Computed values

With PBEsol ΔSCF on r²SCAN+rVV10 geometries, we obtain for a Hf atom (bonded to 3 N and 5 C) of intact adsorbed HfCp(NMe2)3 on OH-terminated anatase TiO₂(001) (4.7 terminal OH nm⁻²) (θ = 0.78 nm⁻²) (remark: its lab check passed, but had no case like this; the real surface's full reconstruction is left out; its calibration, in a metal, may not carry over; at best metastable, as a reacted form is lower; less sure for a transition metal in a compound) a Hf 4f7/2 binding energy (referenced to the vacuum level of the adsorbate-free surface, calibrated to one measured line) of 20.82 eV.

Calculations on a surface Hf atom (bonded to 6 O, and to O of the adsorbate; 1.4 Å below the adsorbate-free surface's top heavy atom; one of 2 alike) beside reacted EtCOOH (split into C3H5O2 (on Hf) and H (on O)) on bare monoclinic HfO2(-111) (coverage 0.76 per nm²) with HSE06 ΔSCF on r²SCAN+rVV10 geometries (remark: its lab check passed, but had no case like this; its calibration, in a metal, may not carry over; other products may be lower; less sure for a transition metal in a compound) yield a Hf 4f7/2 binding energy (referenced to the vacuum level of the adsorbate-free surface, calibrated to one measured line) of 21.54 eV.

With r²SCAN ΔSCF on r²SCAN+rVV10 geometries, we obtain for a Hf atom (bonded to 4 N) of intact adsorbed Hf(NEtMe)4 on clean W(110) (θ = 0.67 nm⁻²) (remark: its lab check passed, but had no case like this; its calibration, in a metal, may not carry over; less sure for a transition metal in a compound) an EB(Hf 4f7/2) (EF = 0, calibrated to one experimental line) of 15.17 eV.